crystal & space group & case & theory & vacuum work function [eV] & measured \\
\hline
InCuY (11$\bar{2}$1) & P$\bar{6}$2m & top layer CuIn, then Y & r2SCAN & 4.07 & - \\
ScNb4C4 & I4/m & (110) surface, ending in half a plane of Sc over NbC & r2SCAN & 2.98 & - \\
Sc4Rh2Pd & R-3m & (01-12) surface, ending in 2 Sc over 2 Rh & r2SCAN & 2.85 & - \\
Cr$_{4}$Sc$_{2}$Si$_{5}$ (010) & Ibam & top layer Si, then Cr & r2SCAN & 5.09 & - \\
Ba2CaSi2O6 & R-3m & (0001) surface, ending in Si over Ba & r2SCAN & 3.61 & - \\
Co$_{4}$Si (101) & I4/m & top layer Co, then Co, Co and Si & r2SCAN & 4.38 & - \\
MnSn & P6/mmm & (10-10) surface, ending in half a plane of MnSn over Sn & r2SCAN & 4.23 & - \\
Rh$_{3}$Mg (011) & Imm2 & top layer Rh, then Rh and Mg & r2SCAN & 4.89 & - \\
Sn4P3 & R-3m & (10-11) surface, ending in Sn over P and P & r2SCAN & 4.56 & - \\
YGe$_{2}$ (110) & Cmcm & top layer Ge, then Ge and Y & r2SCAN & 4.19 & - \\
TaN & P-62m & (10-11) surface, ending in N over Ta & r2SCAN & 4.01 & TaN (phase not stated): work function = 4.3 eV (film, approximate, gate metal) \\
AlPt$_{3}$ (110) & I4/mcm & top layer Pt, then 2 Pt & r2SCAN & 5.30 & - \\
Ga$_{3}$IrRh$_{2}$ (100) & P4/mmm & top layer half a plane of Ga, then Rh$_{2}$Ir & r2SCAN & 4.41 & - \\
IrFe$_{7}$ (101) & P4/mmm & top layer 2 Fe, then FeIr & r2SCAN & 3.94 & - \\
ZnIrRhTi (100) & F$\bar{4}$3m & top layer half a plane of TiZn, then RhIr & r2SCAN & 3.88 & - \\
Y$_{4}$Si$_{3}$ (100) & I$\bar{4}$3d & top layer half a plane of Y, then 2 Si & r2SCAN & 3.73 & - \\
Cu2HgSnTeS3 & Cm & (110) surface, ending in half a plane of Te over Cu & r2SCAN & 5.42 & - \\
SrCa3Al8 & R3m & (0001) surface, ending in 3 Al over Ca, Al, Ca, 3 Al and Ca & r2SCAN & 4.40 & - \\
Hg$_{2}$GeSiAs$_{4}$ (101) & I$\bar{4}$ & top layer As, then Ge & r²SCAN+rVV10 & 5.29 & - \\
GaInPd$_{4}$La$_{2}$ (0001) & P$\bar{3}$m1 & top layer half a plane of Pd, then La, Pd and Ga & r2SCAN & 3.43 & - \\
Ag2NiRhO4 & P2/m & (001) surface, ending in 2 O over NiRh & r2SCAN & 7.37 & - \\
IrRhBaO$_{6}$ (10$\bar{1}$1) & P312 & top layer 2 O, then Ir & r2SCAN & 5.32 & - \\
Al$_{2}$CuIr (001) & Cmme & top layer 2 Cu, then Al & r2SCAN & 4.25 & - \\
Ga$_{3}$Pd$_{7}$ (11$\bar{2}$) & C2/m & top layer Pd$_{2}$Ga, then Pd & r2SCAN & 4.73 & - \\